Computed values

## monoclinic Cu₂SiS₃
r²SCAN with spin–orbit coupling results
remark: The undoped crystal's own electrons and holes change the coefficient by 10 μV/K or more up to 10¹⁹ per cm³ at 900 K, and the second set's often at heavier doping and lower temperature too. Those values hang on the gap, and on giving electrons and holes the same relaxation time. r2SCAN usually makes a gap too narrow. HSE06 gives these bands a gap of 1.75 eV
intrinsic electron or hole concentration at 600 K: 1.1e+16 per cm³
intrinsic electron or hole concentration at 900 K: 6.1e+17 per cm³

## Al1 La1 O6 W1 (P312)
r²SCAN results
static dielectric constant: 26.8

## Ni2 P4 Sr1 (Fddd)
r²SCAN results
αa (300 K): 11.7 10⁻⁶/K
linear thermal expansion coefficient αb at room temperature: 15.9 10⁻⁶/K
linear thermal expansion coefficient along the c axis at room temperature: 5.0 10⁻⁶/K

## CaBiO3 (R3), at 300 K
r²SCAN results
lattice thermal conductivity along the a axis within a single 100 nm grain: 2.7 W/m-K
κL ∥ b (within one 100 nm grain): 2.7 W/m-K
intragranular κ_lat along the c axis (grain size 100 nm): 2.2 W/m-K

## O2 Sr1 (I4/mmm)
r²SCAN results
static dielectric constant: 12.3

## Mo1 N3 Y1 (Ama2)
r²SCAN with spin–orbit coupling results
remark: The undoped crystal's own electrons and holes change the coefficient by 10 μV/K or more up to 10¹⁸ per cm³ at 900 K, and the second set's often at heavier doping and lower temperature too. Those values hang on the gap, and on giving electrons and holes the same relaxation time. r2SCAN usually makes a gap too narrow. HSE06 gives these bands a gap of 1.98 eV
Seebeck coefficient at zero doping and T = 600 K: -130 uV/K
Seebeck coefficient at zero doping and T = 900 K: -110 uV/K

## PtSeS (P3m1), at 300 K
r²SCAN+rVV10 results
lattice thermal conductivity κL: 56 W/m-K
isotope-pure lattice thermal conductivity (LTC): 59 W/m-K
κL at 100 nm grain size: 22 W/m-K
lattice thermal diffusivity: 29 mm²/s
volumetric heat capacity at constant volume: 1.91 MJ/(m³ K)
heat-capacity-weighted relative anharmonic linewidth (% of phonon frequency): 0.30

## Ag1 Br5 Pb2 (C2/c)
r²SCAN with spin–orbit coupling results
intrinsic Seebeck coefficient along the direction of highest electrical conductivity at 900 K: 577 uV/K
undoped Seebeck coefficient along the second-best conducting direction at 900 K: 749 uV/K
Seebeck coefficient α without doping (third most conductive axis, T = 900 K): -1034 uV/K

## Fe1 La1 O6 Ru1 Sr1 (Pc)
r²SCAN+U and HSE06 results
remark: signs depend on the cell's orientation
piezoelectric coefficient e31: 0.08 C/m2
piezoelectric coefficient e32: -0.03 C/m2
piezoelectric coefficient e33: -0.05 C/m2
piezoelectric coefficient e35: -0.14 C/m2

## ErHCl (R-3m)
HSE06 results
intrinsic S at room temperature (DOS scattering model): 60 uV/K
intrinsic S at T = 600 K (DOS scattering model): 101 uV/K
intrinsic S at T = 900 K (DOS scattering model): 94 uV/K

## Au1 F2 (Immm)
r²SCAN+rVV10 results
mean on-site interatomic force constant (IFC) for Au: 241 N/m
mean on-site interatomic force constant (IFC) for F: 91 N/m

## As2 Cl9 Cs3 (P3̄m1)
r²SCAN+rVV10 results
average vibrational frequency of the cesium atoms: 54 cm^-1
average vibrational frequency of the arsenic atoms: 158 cm^-1
average vibrational frequency of the chlorine atoms: 142 cm^-1